Computed values

Sc₅RuAu₄ (space group #123); r2SCAN; states at the Fermi level: 0.59 per eV per atom